Computed values

Sc3CoPb3Ge2 (P-62m, hexagonal) was studied in PBEsol+SOC, where its net magnetic moment μ equals 0.08 μ_B/atom.

Within HSE12s, MgMnIn4Se8 (R3m, rhombohedral) (remark: not the ground state) is found to have a net magnetic moment μ of 0.36 μ_B/atom.

TiWCoCu (Pm, monoclinic) was studied in EV93, where its net magnetic moment μ equals 0.16 μ_B/atom.

Within SOGGA, FePd8 (I4/mmm, tetragonal) (in the FeCo8 lattice) is found to have a net magnetic moment μ of 0.52 μ_B/atom.

Within vdW-DF-cx, FeInO4 (P21/c, monoclinic) (in the RuInO4 lattice) is found to have a net magnetic moment μ of 0.50 μ_B/atom.

Within MVS, Fe8Ag (I4/mmm, tetragonal) is found to have a net magnetic moment μ of 2.44 μ_B/atom.

Within PBEsol, Ca3Fe2O5Br2 (I4/mmm) (on the lattice of Ca3Fe2O5Cl2) is found to have a net magnetic moment μ of 0.52 μ_B/atom.

HfFe5 (F-43m, cubic) (biaxially strained by +2% in the (001) plane) was studied in PBEsol, where its net magnetic moment μ equals 1.71 μ_B/atom.

NbMn4Mo5 (P4/mmm, tetragonal) was studied in PBEsol, where its net magnetic moment μ equals 0.38 μ_B/atom.

Within PBEsol, MoCu3Co2 (P-6m2, hexagonal) is found to have a net magnetic moment μ of 0.54 μ_B/atom.

La2Fe3ZnSb4 (P-4m2, tetragonal) was studied in PBEsol, where its net magnetic moment μ equals 0.23 μ_B/atom.

Ti2CrPt9 (P4/mmm) (-2% biaxial strain in the (110) plane) was studied in PBEsol, where its net magnetic moment μ equals 0.27 μ_B/atom.